Computed values

With rev-vdW-DF2, we obtain for CdSn3S4 in P4mm (at a pressure of 2 GPa) a lattice constant a of 6.974 Å, a lattice constant c of 3.769 Å, a density of 5.407 g/cm³, a mean distance to the nearest neighbour of 2.656 Å, a shortest distance from Cd to its first shell of neighbours of 2.592 Å and a longest distance from Cd to its first shell of neighbours of 2.592 Å.
Calculations on NiCu8Sb3 in I-4m2 (under uniaxial strain of -0.5% in the [001] direction) with PBEsol yield a lattice constant a of 3.831 Å, a lattice constant c of 22.84 Å, a density of 9.241 g/cm³, a mean distance to the nearest neighbour of 2.675 Å, a shortest distance from Sb to its first shell of neighbours of 2.642 Å and a longest distance from Sb to its first shell of neighbours of 2.732 Å.
Calculations on a free-standing 2D crystal of iron(II) iodide with PBE yield a lattice constant a of 4.019 Å, a mean distance to the nearest neighbour of 2.826 Å, a height between the outermost atoms of 3.226 Å, a shortest distance from Fe to its first shell of neighbours of 2.826 Å and a longest distance from Fe to its first shell of neighbours of 2.826 Å.
Calculations on Ni3Sn2Bi2 in Cm with PBE yield a lattice constant a of 12.69 Å, a lattice constant b of 4.144 Å, a lattice constant c of 5.469 Å, a density of 9.889 g/cm³, a mean distance to the nearest neighbour of 2.646 Å and a β of the conventional cell of 103.9 °.
With PBE, we obtain for Ga2Al3P3As2 in Cm (-4.5% biaxial strain in the (100) plane) a lattice constant a of 13.16 Å, a lattice constant b of 3.782 Å, a lattice constant c of 9.261 Å, a density of 3.734 g/cm³, a mean distance to the nearest neighbour of 2.346 Å and a shortest distance from Al to its first shell of neighbours of 2.331 Å.
With PBE, we obtain for LaAgTa2O7 in I-4m2 (-2% uniaxial strain along [110]) a lattice constant a of 3.892 Å, a lattice constant c of 21.91 Å, a density of 7.215 g/cm³, a mean distance to the nearest neighbour of 2.053 Å, a shortest distance from O to its first shell of neighbours of 1.811 Å and a longest distance from O to its first shell of neighbours of 2.297 Å.
Calculations on CZTS in I-4 (-1.6% (001) biaxial strain) with PBEsol yield a lattice constant a of 5.296 Å, a lattice constant c of 10.99 Å, a density of 4.735 g/cm³, a mean distance to the nearest neighbour of 2.297 Å, a shortest distance from Cu to its first shell of neighbours of 2.270 Å and a longest distance from Cu to its first shell of neighbours of 2.272 Å. Measurements on unstrained Cu2ZnSnS4 (tetragonal, I-4) find a = 5.434 Å and a density of 4.61 g/cm³.
Calculations on ZrNi6Si6 in P6/mmm (under uniaxial strain of -0.75% in the [0001] direction) with r2SCAN yield a lattice constant a of 4.924 Å, a lattice constant c of 7.467 Å, a density of 6.481 g/cm³, a mean distance to the nearest neighbour of 2.357 Å, a shortest distance from Zr to its first shell of neighbours of 2.573 Å and a longest distance from Zr to its first shell of neighbours of 3.094 Å.
Calculations on K3Mn2F7 in I4/mmm with PBE+U yield a lattice constant a of 4.255 Å and a lattice constant c of 21.87 Å. When it is measured, a = 4.187, c = 21.586 Å (Sr3Ti2O7 type).
With PBE+D3(BJ), we obtain for HfZrSe4 in P-3m1 (+0.75% (0001) biaxial strain) a lattice constant a of 3.756 Å, a lattice constant c of 12.08 Å, a density of 6.590 g/cm³, a mean distance to the nearest neighbour of 2.682 Å, a shortest distance from Zr to its first shell of neighbours of 2.689 Å and a longest distance from Zr to its first shell of neighbours of 2.689 Å.
With PBE, we obtain for RuCo4Cu in C2/m (under uniaxial strain of +1.2% in the [100] direction) a lattice constant a of 8.579 Å, a lattice constant b of 2.551 Å, a lattice constant c of 7.051 Å, a density of 9.505 g/cm³, a mean distance to the nearest neighbour of 2.498 Å and a shortest distance from Ru to its first shell of neighbours of 2.550 Å.
Calculations on HfMoN2 in P-6m2 (+2% (0001) biaxial strain) with PBE yield a lattice constant a of 3.065 Å, a lattice constant c of 5.474 Å, a density of 11.28 g/cm³, a mean distance to the nearest neighbour of 2.221 Å, a shortest distance from Hf to its first shell of neighbours of 2.271 Å and a longest distance from Hf to its first shell of neighbours of 2.271 Å.